First-principles data

- Hf₂Se₃Te (P3̄m1, no. 164), P-3m1 order with 25% unlike pairs: r2SCAN+rVV10 density of states N(E) averaged over approximately EF ± 0.4 eV 0.141 states/eV per atom
- sodium titanium molybdenum oxide (Na₂TiMoO₆) (R3, no. 146), -3% biaxial strain in the (0001) plane: HSEsol theoretical direct gap Eg,dir 3.381 eV
- mercury zinc sulfide (HgZn₃S₄) (Cm, no. 8): DFT-PBE E_form -0.60 eV per atom
- HgSTe4 (Pmmn), at 3 GPa: DFT-r2SCAN volumetric mass density 7.445 g/cm3, mean nearest-neighbor separation 2.777 Å, smallest first-neighbour distance of mercury 2.904 Å, longest Hg–X distance (X = first-shell neighbor) 3.093 Å, relative volume change -16.49 %
- Al₂AsP (F4̄3m, no. 216): DFT-PBE (remark: doubtful: it includes the strain energy of another functional's geometry) E_form -0.56 eV per atom
- B1 gallium(III) nitride: DFT-PBEsol bulk modulus K 232 GPa [experiment: bulk modulus 208 GPa (NaCl type, bulk material, high-pressure phase, high-pressure X-ray diffraction)]
- Pt₃S₂Se₄ (C2/m, no. 12), -0.8% biaxial strain in the (001) plane: PBE0 theoretical energy band gap 0.62 eV
- MgNiMn3O8 (R-3m): PBE+U net magnetization 0.00 μB/atom
- mercury manganese telluride (HgMnTe₂) (R3m, no. 160): DFT-PBE (remark: not the ground state) atomic volume 34.2 Å³ per atom
- CoNiIn₂ intermetallic (P4/mmm, no. 123), -1.6% biaxial strain in the (001) plane: MACE-MPA-0 (machine-learned potential) strain-induced change in total energy 2.842 meV atom⁻¹, average in-plane stress (σxx + σyy)/2 (tensile > 0) -1.832 GPa
- MgTaNbO6 (P42nm): DFT (LDA) (remark: doubtful: it includes the strain energy of another functional's geometry) E_form -3.15 eV per atom
- RhAuPb₄ intermetallic (I422, no. 97), +2% biaxial strain in the (001) plane: SCAN density of states N(E) averaged over approximately EF ± 0.2 eV 0.566 states/eV per atom